Compound & Space group & Case & Functional & Result \\
\hline
NiCoSi4 & C2/m, #12 & - & DFT (LDA) & volume 12.4 Å³ per atom \\
NiPtFe2 & Pmmm, #47 & +4.5% biaxial strain in the (010) plane, other dimensions held & DFT-PBEsol & density of states within about 0.2 eV of the Fermi level 0.772 states/eV per atom; mean Fermi velocity 3.577 10⁵ m/s; spin polarisation near the Fermi level -57.18 %; largest spin moment on one atom 2.861 μB; energy relative to the unstrained cell 64.60 meV/atom; mean in-plane stress, positive in tension 16.81 GPa \\
Ni3PdSiGe3 & Pm, #6 & - & PET-OMat-S (machine-learned potential) & bulk modulus 134 GPa \\
ordered Ba0.5Sr0.5Hf0.5Ti0.5O3 & F-43m, #216 & - & PET-OMAD-S (machine-learned potential) & volume 13.1 Å³ per atom \\
NiPtMn2 & Pmmm, #47 & - & LDA (VWN) & magnetic moment 2.12 μB per atom \\
elemental bismuth-IV & - & - & DFT-PBEsol & longest distance from Bi to its first shell of neighbours 3.705 Å \\
Na3LiZn2S4 & Imm2 & - & DFT (LDA) & computed smallest direct gap 1.453 eV \\
Rb5Fe2NiO6 & I-42d & - & DFT (r2SCAN) & magnetic moment 0.36 μB per atom \\